DFT results

diamond-cubic Ge, complex of a substitutional sulfur impurity and interstitial oxygen, at the measured lattice, charge +1, spin 1/2, about C1 symmetry, nucleus: Ge with 4 Ge at 2.44 to 2.45 Å, 6.08 Å from the atom with the most spin / DD-PBE0 on HSE06 geometries (remark: the isotropic part lacks core polarization) / ⁷³Ge Fermi contact hyperfine interaction: -18.9 MHz / ⁷³Ge axial hyperfine parameter b (defined by A∥ = a + 2b): -0.93 MHz